Calculated properties

LuRbTe2 (R-3m, rhombohedral) by AM05 => hole conductivity effective mass (directional harmonic mean) 0.289 m0
LiCsSeO4 (F-43m, cubic) by PBEsol (remark: doubtful) => hole conductivity effective mass (directional harmonic mean) 2.732 m0
GaBNAs (P-6m2, hexagonal) by LDA (VWN) (remark: doubtful: the gap is so narrow that the bands may be inverted) => hole conductivity effective mass (directional harmonic mean) 0.170 m0
Ga6P3As2Sb (Pmm2, orthorhombic) by EV93 => hole conductivity effective mass (directional harmonic mean) 0.197 m0
Sr2SiO4 (I4/mmm, tetragonal) by PBEsol+D3 => hole conductivity effective mass (directional harmonic mean) 1.087 m0, Voigt–Reuss–Hill shear modulus 93.32 GPa, Young's modulus (Voigt–Reuss–Hill average) 232.3 GPa, elastic stiffness c11 256.6 GPa, elastic stiffness c12 98.32 GPa
In2Ba2O5 (I-42m, tetragonal) by r2SCAN+D3(BJ) => hole conductivity effective mass (directional harmonic mean) 2.006 m0
CdBaSe2 (P6_3/mmc, hexagonal) by r2SCAN => hole conductivity effective mass (directional harmonic mean) 0.397 m0
Zn5CdS4Se2 (P3m1, trigonal) by PBEsol+D3(BJ) => hole conductivity effective mass (directional harmonic mean) 0.345 m0
ordered Mg0.25Zn0.75Se0.5Te0.5 (Amm2, orthorhombic) by LDA => hole conductivity effective mass (directional harmonic mean) 0.224 m0
K2HfF4BrCl (Cm) by HSE06 (remark: doubtful) => hole conductivity effective mass (directional harmonic mean) 8.444 m0
Tl2TeSeO6F2 (Pm, monoclinic) by TASK => hole conductivity effective mass (directional harmonic mean) 1.468 m0
CaLiP (P6_3/mmc, hexagonal) by PBEsol => hole conductivity effective mass (directional harmonic mean) 0.252 m0, Voigt–Reuss–Hill shear modulus 44.44 GPa, Young's modulus (Voigt–Reuss–Hill average) 104.3 GPa, elastic stiffness c11 126.7 GPa, elastic stiffness c12 27.80 GPa
BeAg2TiSe4 (I-4) by r2SCAN+rVV10 => hole conductivity effective mass (directional harmonic mean) 1.155 m0
Rb2Ag2ThS4 (C2/m) by PBEsol (remark: doubtful) => hole conductivity effective mass (directional harmonic mean) 0.846 m0
LuLiSTe (P3m1, trigonal) by r2SCAN => hole conductivity effective mass (directional harmonic mean) 0.365 m0
TaYN2O (Ima2, orthorhombic) by SG4 => hole conductivity effective mass (directional harmonic mean) 1.572 m0